DFT results

rock salt ScSe | r2SCAN meta-GGA | formation energy from the elements: -1.80 eV/atom
Ba2Mg15Al2 [R-3m], (21-31) surface | r2SCAN meta-GGA | specific surface energy: 0.75 J m-2
Hg8Cd23ReTe32 [#111] | r²SCAN+rVV10 | maximum atomic magnetic moment μ_max: 2.91 Bohr magnetons | saturation magnetisation μ_0M_s: 0.00 T | E(lowest non-FM order) − E(FM): -8 meV per magnetic atom
Cu2GaBS4 [#82] | HSE06 hybrid DFT | theoretical band gap: 3.08 eV